cubic Laves phase Pd2Sr [Fd-3m] by RPBE => theoretical band gap 0.00 eV
thallium bismuth sulfide [R-3m] by HSE06@PBE => theoretical band gap 0.62 eV; vs experiment: band gap 0.4 eV
Cu3Au-type Au3Li by LDA (VWN) => theoretical band gap 0.00 eV
Ga6PAs2Sb3 [Pm], -1.5% [001] uniaxial strain by vdW-DF-cx => theoretical band gap 0.00 eV